Calculated properties

crystal	system	method	remark	ΔBE(Co 2p3/2) vs. the substrate peak [eV]	Co 2p3/2 BE shift from the substrate line (initial-state part only) [eV]	final-state contribution to the Co 2p3/2 core-level shift relative to the substrate peak [eV]
clean (0001) surface of cobalt	surface Co atom (bonded to 9 Co, and to O and C of the adsorbate; 0.1 Å above the adsorbate-free surface's top heavy atom) beside the adsorbed product of the step OMe* → O* + CH3* (earlier: OMe is adsorbed alone), 1.19 nm⁻² coverage	r2SCAN ΔSCF on r2SCAN+rVV10 geometries	the product may have lower forms; about the mean of a spin-split line	-0.05	-0.09	0.04